Calculated properties

We ran DFT (r2SCAN) on CoMgNi [#38] and found that its B0 is 127 GPa.